| Formula | Symmetry | System | Functional | Remark | Result |
|---|---|---|---|---|---|
| Mo3Te3Tl | P63/m | (10-10) in-plane biaxial strain of -1% | SevenNet-l3i5 (machine-learned potential) | - | ΔE vs. the undeformed cell 1.440 meV/atom; average in-plane stress (σ_xx + σ_yy)/2 (tensile > 0) -0.864 GPa |
| CuGeIn2O6 | P-6m2 | (11-20) in-plane biaxial strain of +3% | CHGNet 0.3.0 (machine-learned potential) | - | ΔE vs. the undeformed cell 3.999 meV/atom; average in-plane stress (σ_xx + σ_yy)/2 (tensile > 0) 2.303 GPa |
| alpha-Sn2P2O7 | P21/c | +1.5% biaxial strain in the (001) plane | PET-OMat-S (machine-learned potential) | - | ΔE vs. the undeformed cell 1.281 meV/atom; average in-plane stress (σ_xx + σ_yy)/2 (tensile > 0) 0.778 GPa |
| hollandite Ir4KO8 | I4/m | [001] axis strained by +2%, remaining dimensions unchanged | DFT-PBE | doubtful | ΔE vs. the undeformed cell 5.821 meV/atom |